Calculated properties

formula & symmetry & case & expt. & theory & remark & result \\
\hline
RuB$_2$ & Pmmn, orthorhombic & neutral boron vacancy (V$_\text{B}$), 24-atom cell & - & r²SCAN & - & density of electronic states g(E) within roughly 0.4 eV on either side of the Fermi level 0.198 states/eV per atom \\
ordered MgSn$_{0.5}$Si$_{0.5}$N$_2$ & Pc, monoclinic & neutral nitrogen vacancy (V$_\text{N}$) (site 1 of 4), 32-atom cell & - & r²SCAN & - & total magnetization of the cell 1 μ_B; largest single-site spin moment (m$_{max}$) 0.066 μ_B \\
VSnS$_2$Se$_2$ & Pm, monoclinic & isolated sheet, 1 layer & - & PBE+D3(BJ) & - & formation energy -0.44 eV atom⁻¹ \\
MgZnSe2 & P3m1 & - & - & PET-OMAD-S (machine-learned potential) & - & atomic volume 24.2 A^3/atom \\
Cs$_2$HgTeS & Pmc2$_1$, orthorhombic & - & - & GGA-PBEsol & - & average nearest-neighbor distance for tellurium atoms 2.597 Å \\
LiO$_4$I & I4$_1$/a, tetragonal & isolated sheet, 5 layers & - & PBEsol+D3 & - & E$_{vac}$ − E$_{VBM}$ 8.00 eV \\
NaHg$_2$SI & P4/mmm, tetragonal & - & - & WC & doubtful & density of electronic states g(E) within roughly 0.4 eV on either side of the Fermi level 0.164 states/eV per atom \\
delta-WN & P-6m2 & (11-20) surface, 7.2 Å film & WN (phase not stated): work function = 5 eV & r²SCAN & - & work function 4.54 eV \\
HfSiO4 & I41/amd & (110) surface, 7.0 Å film & - & r²SCAN & - & electron affinity 3.31 eV \\
Ba3Al2Si2 & - & (010) film, about 10 Å thick, with La for the outermost Ba & - & optB86b-vdW & - & density of electronic states g(E) within roughly 0.2 eV on either side of the Fermi level 0.734 states/eV per atom \\
Ru2Ir & P-3m1 & (0001) surface, 13.2 Å film & - & GGA-PBEsol & - & average nearest-neighbour interatomic distance 2.635 Å; slab thickness between the outermost nuclei 10.84 Å; minimum atomic pair distance r$_{min}$ 2.631 Å \\
Sc$_3$Sb$_3$Se$_2$STe$_6$ & - & isolated sheet & - & GGA-PBEsol & - & average nearest-neighbour interatomic distance 2.827 Å; thickness between the outermost atoms 6.791 Å; lattice parameter a 7.010 Å; average distance d$_{avg}$ from Se to the 6 nearest atoms 2.925 Å; average distance d$_{avg}$ from S to the 6 nearest atoms 2.868 Å \\
TiBrCl & P4/nmm, tetragonal & neutral chlorine vacancy (V$_\text{Cl}$), 24-atom cell, from the pure elements & - & MACE-MPA-0 (machine-learned potential) & - & formation enthalpy 2.21 eV \\
ordered Ga$_{0.5}$Al$_{0.5}$N & Pmc2$_1$, orthorhombic & zinc at the aluminum position (Zn$_\text{Al}$), 1 in 8 & - & GGA-PBE & - & lattice parameter a 3.185 Å; lattice parameter b 5.503 Å; lattice parameter c 5.166 Å; average of the 4 shortest interatomic distances from the doping site 2.026 Å; change in average atomic volume 1.027 % \\
InHF$_2$ & P4/mmm, tetragonal & oxygen at the fluorine position (O$_\text{F}$), 25% O & - & PBE+D2 & - & total magnetization of the cell 0.991 μ_B; largest single-site spin moment (m$_{max}$) 0.779 μ_B \\
WGeSi & I4mm & (100) surface, 4.9 Å film & - & GGA-PBE & - & specific surface energy 2.05 J/m^2 \\